DFT results

Pb5S2Br6 (C2/m) was studied in r2SCAN + spin-orbit coupling, where its spin splitting of the valence band equals 0.00 meV, its valence-band spin-splitting strength αv equals 0.00 eV Å, its spin-splitting energy ΔE (CB) equals 0.00 meV and its conduction band spin splitting parameter αc equals 0.00 eV Å.
Within r2SCAN + spin-orbit coupling, elemental silicon clathrate IV is found to have a spin splitting of the valence band of 0.00 meV, a valence-band spin-splitting strength αv of 0.00 eV Å, a spin-splitting energy ΔE (CB) of 0.00 meV and a conduction band spin splitting parameter αc of 0.00 eV Å.
C16H15NO3S2 (P-1) was studied in r2SCAN + spin-orbit coupling, where its spin splitting of the valence band equals 0.00 meV, its valence-band spin-splitting strength αv equals 0.00 eV Å, its spin-splitting energy ΔE (CB) equals 0.00 meV and its conduction band spin splitting parameter αc equals 0.00 eV Å.
Within r2SCAN + spin-orbit coupling, WCs2Br4F2 (I4/mmm, No. 139) is found to have a spin splitting of the valence band of 0.00 meV, a valence-band spin-splitting strength αv of 0.00 eV Å, a spin-splitting energy ΔE (CB) of 0.00 meV and a conduction band spin splitting parameter αc of 0.00 eV Å.